Within r2SCAN on HSE06 geometries, C on the O site (C_O) in zincite (ZnO) (charge +1, spin 3/2, about C3v symmetry, nucleus: Zn with 3 O at 1.93 to 1.94 Å and 1 C at 2.14 Å, 2.14 Å from the atom with the most spin, mean of 3 alike) (remark: this charge is never the stable one) is found to have a quadrupole coupling eQVzz/h of ⁶⁷Zn of 31.2 MHz and a net spin on the atom (in its Voronoi cell) of 0.113 electrons.